DFT results

We ran r2SCAN molecular dynamics on the recoil ejection of Al from the surface of pristine (10-10) facet of AlN (outward normal impulse on the aluminum atom, bound to the surface via 3 nitrogen neighbors and recessed 0.21 Å from the highest atom, recoil energy 13.92 eV, one trajectory in a 0.93 nm² cell at 0 K) and found that its rise of the Al (at 54.19 fs) is 3.54 Å, its rise of the Al (at 67.59 fs) is 4.04 Å and its rise of the Al (at 83.06 fs) is 4.53 Å.